First-principles data

crystal & space group & case & method & remark & result \\
\hline
HfZrO4 & Cmmm & Mn on Hf's site & DFT-r2SCAN & this charge state isn't settled & d$_{NN}$(Mn–O) at q = -2 2.12 Å; displacement of Mn from the lattice site in charge state -2 0.00 Å \\
Ba-substituted perovskite SrTiO$_{3}$ (4 Ba on Sr sites per 8 formula units) & - & one quasi-random cell, (111) film clamped to the lattice of SrRuO3, space group Cc & r2SCAN+rVV10 & not checked against measurements; for one orientation of the dopants & average length of the bonds to strontium 2.750 Å; smallest nearest-neighbor distance around Sr 2.686 Å; effective CN of Sr atoms 11.8; max. Sr displacement from ideal site 0.09 Å; average length of the bonds to barium 2.800 Å; smallest nearest-neighbor distance around Ba 2.746 Å \\
O vacancy complexed with added hydrogen near the interface of a HfO$_{2}$ film with its Ge(001) substrate & - & 0.4 Å into the amorphous HfO2 from interface 1, the upper (001) face of Ge against HfO2 & DFT-HSE06 & one site in one model; the passivant doesn't stay bonded at the defect; includes a wider rearrangement of the stack; not checked against measurements & ΔE$_{pass}$ (molecular H$_{2}$ reference, E$_{F}$ at Ge midgap, negative if exothermic) -1.08 eV \\
reaction in water in which H$_{2}$O$_{2}$, acting with HCl, oxidizes the Ge–Si bond of GeH$_{3}$-SiH$_{3}$ (a molecular model of SiGe) & - & 3 further explicit waters, etchant at 1 mol/L, its parts already together, one-step oxidation & ωB97M-V/SMD//B3LYP-D4 & this method missed its lab check; the change with temperature is unreliable; ωB97M-V's barriers for Ge and SiGe are far above those from measured etch rates & overall free-energy barrier ΔG‡ (80 °C, largest climb from the reactants or any earlier minimum) 146.4 kJ mol⁻¹; per-bond log10 TST rate (rate in s⁻¹) for 1 M preassociated etchant at T = 80 °C -8.8 \\
the product complex of the gas-phase protolysis PtF6 + CH3CH2OH → Pt(CH3CH2O)F5 + HF & - & triplet & PBE0-D3(BJ)//ωB97X-D3(BJ) & not checked against measurements; strong spin-orbit coupling is left out & H(298 K) − ΣH(free reactants, 298 K) -180.9 kJ mol⁻¹ \\
bulk AlP (F-43m) in which 1.56% of the aluminum sites are occupied by zinc (impurity density 3.8×10²⁰ cm⁻³) & - & periodic array of neutral dopants, at the undoped r2SCAN lattice, no spin-orbit coupling & TASK on r2SCAN geometries & not checked against measurements & E$_{V}$(doped) − E$_{V}$(undoped) with the host cores aligned 0.104 eV; retained spectral weight at the valence band maximum (VBM) 81 %; Zn character of the VBM 4.2 %; doping-induced conduction band edge shift (aligned at the host cores) 0.037 eV; spectral weight retained by the conduction band edge 99 %; Zn share of the CB edge 0.5 % \\
amorphous oxide of In and Zn in the atomic ratio 1:2 & - & O atom (neighbours Zn at 1.97 Å (which has 4 O), Zn at 1.97 Å (5 O), In at 2.16 Å (5 O), In at 2.21 Å (5 O); 3.61 Å from the defect) at an O vacancy (charge +2; the missing O was bonded to 2 In and 2 Zn; nearest metals Zn at 2.1 Å, Zn at 2.3 Å, In at 2.4 Å, In at 2.4 Å and Zn at 2.8 Å) & DFT-r2SCAN & such values missed their lab check; a learned potential made the glass; includes a lasting rearrangement of the glass & C_Q(¹⁷O) 1.87 MHz; electric field gradient asymmetry parameter 0.64 \\
H$_{3}$O⁺-assisted hydrolysis of Ge(SiH$_{3}$)$_{3}$–OH (a cluster mimicking SiGe) at the Ge–O bond in water & - & 3 further explicit waters, etchant at 1 mol/L, associative path & PBE0-D3(BJ)/SMD//B3LYP-D4 & this method missed its lab check; the change with temperature is unreliable & log10 of the reaction rate per bond in 1/s from the Eyring equation at 80 °C with 1 M etchant 6.0; log10 of the reaction rate per bond in 1/s from the Eyring equation at 160 °C with 1 M etchant 5.6 \\
amorphous oxide of Ga and Zn in the atomic ratio 5:1 & - & O atom (neighbours Ga at 1.88 Å (which has 5 O), Ga at 1.88 Å (4 O), Ga at 1.97 Å (5 O)), defect-free, quenched sample 1, 1 eV broadening, energy scale calibrated to ZnO's measured peak & r2SCAN with a full core hole & not checked against measurements; a learned potential made the glass & σ$_{peak}$ (O K-edge absorption, 1st of 3 peaks) 1.52 Mb; σ$_{peak}$ (O K-edge, 2nd of 3 peaks) 0.98 Mb; O K-edge absorption cross section at the 3rd of 3 peaks 0.55 Mb \\
bare (010)-oriented β-Ga$_{2}$O$_{3}$ surface & - & F atom (in F3Si; bonded to Si; one of 2 alike) of reacted SiF4 (split into F3Si (on Ga and O) and F (on Ga)), coverage 0.73 per nm² & PBEsol ΔSCF on r2SCAN+rVV10 geometries & its lab check passed, but had no case like this; the surface is metastable, as it has a lower form; other products may be lower & F 1s binding energy (referenced to the vacuum level of the adsorbate-free surface, calibrated to one measured line) 693.25 eV \\
gas-phase dissociation BMe3(SMe2)⁺ → BMe2(SMe2)⁺ + CH3 & - & - & ωB97M-V//ωB97X-D3(BJ) & not checked against measurements & reaction energy for dissociation at 0 K 0.21 eV \\
amorphous mixed oxide of indium, gallium and zinc in the atomic proportions 3:2:1 & - & O atom (bonded to 2 In, 1 Ga and 1 Zn at 1.97 to 2.18 Å), defect-free, quenched sample 5 & r2SCAN with semicore states & such values missed their lab check; a learned potential made the glass & C_Q(¹⁷O) -2.19 MHz \\
bare InP(110) surface & - & reaction ZnEt2 → ZnEt* + Et* (dissociative adsorption), 1.47 nm² cell & ωB97M-V//r2SCAN+rVV10 & r2SCAN+rVV10 missed its lab check on barriers & activation barrier from the adsorbed state 0.28 eV; TS energy vs. separated reactants -0.88 eV; backward reaction barrier 0.60 eV; overall activation energy, largest rise from any state to a later one 0.28 eV \\
theta-Al2O3 & C2/m & vacancy of O next to a vacancy of O, charge +1, spin 1/2, on the O site with 3 Al at a mean 1.83 Å and the O site with 3 Al at a mean 1.79 Å, about C1 symmetry, nucleus: O with 3 Al at 1.76 to 1.84 Å, 3.47 Å from the atom with the most spin & r2SCAN on HSE06 geometries & this charge is never the stable one & oxygen-17 quadrupole coupling constant (QCC) 4.10 MHz; integrated spin magnetization in the atom's Voronoi volume 0.024 electrons \\
bare InAs(110) surface & - & band of the In-N stretch of N bonded to two C and In (mixed with the skeletal bend at N bonded to two C and In; one mode per cell) at the reacting site after the step SiMe3(NMe2) → SiMe3* + NMe2*, 1.6 nm² cell & r2SCAN+rVV10 & not checked against measurements; the product may have lower forms & IR band intensity per simulation cell (electric field along the surface normal) 2.3 km/mol \\
amorphous In-Ga-Zn oxide (In:Ga:Zn = 1:1:2) & - & O atom (bonded to 1 Ga and 2 Zn; 3.16 Å from the defect) at an O vacancy (charge +2; the missing O was bonded to 1 In, 1 Ga and 1 Zn; nearest metals In at 2.2 Å, Ga at 2.3 Å, Zn at 2.4 Å, Zn at 3.2 Å and Zn at 3.3 Å) & LAK on r2SCAN geometries & such values missed their lab check; a learned potential made the glass & C_Q(¹⁷O) 5.40 MHz \\